Calculated properties

La₃CuSnS₇ (space group No. 173) was studied in r2SCAN shifted to the HSE06 gap, where its refractive index perpendicular to the c axis at 589 nm equals 2.72 and its refractive index n in the crystallographic c direction at λ = 589 nm equals 2.63.